The 72 In atoms in amorphous In2O3 (defect-free, quenched sample 1) was studied in DFT-r2SCAN (remark: not checked against measurements; a learned potential made the glass), where its initial-state In 1s XPS shift (std. dev. over atoms) equals 0.20 eV, its lowest initial-state In 1s core-level shift (CLS) with respect to the mean binding energy equals -0.47 eV and its maximum initial-state In 1s binding-energy shift relative to the mean over these atoms equals 0.43 eV. The 24 In atoms in non-crystalline InGaZnO₄ formed by cooling at 270 kelvin per picosecond (defect-free, quenched sample 5) was studied in DFT-r2SCAN (remark: not checked against measurements; a learned potential made the glass), where its initial-state In 1s XPS shift (std. dev. over atoms) equals 0.24 eV, its lowest initial-state In 1s core-level shift (CLS) with respect to the mean binding energy equals -0.36 eV and its maximum initial-state In 1s binding-energy shift relative to the mean over these atoms equals 0.43 eV. Within DFT-r2SCAN, the 36 In atoms in amorphous In-Ga-Zn oxide (In:Ga:Zn = 3:1:2) (defect-free, quenched sample 4) (remark: not checked against measurements; a learned potential made the glass) is found to have an initial-state In 1s XPS shift (std. dev. over atoms) of 0.29 eV, a lowest initial-state In 1s core-level shift (CLS) with respect to the mean binding energy of -0.55 eV and a maximum initial-state In 1s binding-energy shift relative to the mean over these atoms of 0.57 eV. Within DFT-r2SCAN, the 12 In atoms in amorphous InGaZnO_x (In/Ga/Zn molar ratio 1/1/4) (defect-free, quenched sample 1) (remark: not checked against measurements; a learned potential made the glass) is found to have an initial-state In 1s XPS shift (std. dev. over atoms) of 0.29 eV, a lowest initial-state In 1s core-level shift (CLS) with respect to the mean binding energy of -0.58 eV and a maximum initial-state In 1s binding-energy shift relative to the mean over these atoms of 0.41 eV. Within DFT-r2SCAN, the 36 In atoms in amorphous In-Ga oxide (In:Ga = 1:1) (defect-free, quenched sample 1) (remark: not checked against measurements; a learned potential made the glass) is found to have an initial-state In 1s XPS shift (std. dev. over atoms) of 0.25 eV, a lowest initial-state In 1s core-level shift (CLS) with respect to the mean binding energy of -0.60 eV and a maximum initial-state In 1s binding-energy shift relative to the mean over these atoms of 0.50 eV. Within DFT-r2SCAN, the 36 In atoms in amorphous In-Zn oxide (In:Zn = 1:1) (defect-free, quenched sample 3) (remark: not checked against measurements; a learned potential made the glass) is found to have an initial-state In 1s XPS shift (std. dev. over atoms) of 0.31 eV, a lowest initial-state In 1s core-level shift (CLS) with respect to the mean binding energy of -0.46 eV and a maximum initial-state In 1s binding-energy shift relative to the mean over these atoms of 0.68 eV. Within DFT-r2SCAN, the 30 In atoms in amorphous InGaZnO_x (In/Ga/Zn molar ratio 5/1/6) (defect-free, quenched sample 4) (remark: not checked against measurements; a learned potential made the glass) is found to have an initial-state In 1s XPS shift (std. dev. over atoms) of 0.28 eV, a lowest initial-state In 1s core-level shift (CLS) with respect to the mean binding energy of -0.58 eV and a maximum initial-state In 1s binding-energy shift relative to the mean over these atoms of 0.60 eV. The 24 In atoms in amorphous In-Ga-O with In:Ga = 1:2 (defect-free, quenched sample 1) was studied in DFT-r2SCAN (remark: not checked against measurements; a learned potential made the glass), where its initial-state In 1s XPS shift (std. dev. over atoms) equals 0.27 eV, its lowest initial-state In 1s core-level shift (CLS) with respect to the mean binding energy equals -0.57 eV and its maximum initial-state In 1s binding-energy shift relative to the mean over these atoms equals 0.52 eV.